1T-platinum(IV) selenide, nanosheet, layer count 2 / r2SCAN+D3(BJ) / theoretical E$_{g}$ (direct): 1.186 eV
monoclinic ScIn$_{2}$AlN$_{4}$ [Cm, monoclinic] / r2SCAN+SOC / theoretical E$_{g}$ (direct): 1.730 eV